DFT results

Sc6MgZn5 (Immm) by DFT (r2SCAN) → bulk modulus K 75 GPa
Ca4MgSi2N6 (Fddd) by DFT (r2SCAN) → bulk modulus K 107 GPa
tartaric acid (C4H6O6) (P2_1) by r2SCAN+rVV10 → bulk modulus K 25 GPa
LaZn2In (Cmcm) by DFT (r2SCAN) → bulk modulus K 65 GPa
ZrGa2Al (I-4m2) by DFT (r2SCAN) → bulk modulus K 111 GPa
Sc3Co2Zn (P4/mmm) by DFT (r2SCAN) → bulk modulus K 91 GPa
Ag2Mn2Fe(PO4)3 (C2) by r2SCAN+U → bulk modulus K 123 GPa
Ca2Pd4AuSn3 (P-4m2) by DFT (r2SCAN) → bulk modulus K 81 GPa